First-principles data

Compound & Symmetry & Functional & Remark & Net magnetic moment [μB per atom] \\
\hline
TlCu2GaSe4 & I-42m, #121 & HSE06 & - & 0.00 \\
ZrNbNi2Ga2 & P-62m, #189 & r2SCAN & - & 0.00 \\
Cr4Ge2O9 & C2, #5 & r2SCAN+U & - & 0.00 \\
KYP2O6 & P6_3/mmc, #194 & r2SCAN & - & 0.00 \\
LiNi2F6 & Cmmm, #65 & r2SCAN+U & the magnetic order is undecided & 0.22 \\
SrCa5P4 & C2 & LAK & - & 0.00 \\
Rb2AgCl4 & P4/mmm, #123 & r2SCAN+rVV10 & - & 0.00 \\
B-type Yb2O3 & - & r2SCAN+rVV10 & the magnetic order is undecided & 0.40 \\
Na2NiN & P-3m1 & r2SCAN & - & 0.00 \\
TaON & Pmn2_1, #31 & r2SCAN & - & 0.00 \\
Rb2HgMnF6 & Fm-3m, #225 & r2SCAN+U & - & 0.00 \\
Mn4Pd6Hg5B4 & Immm, #71 & r2SCAN & the magnetic order is undecided & 0.00 \\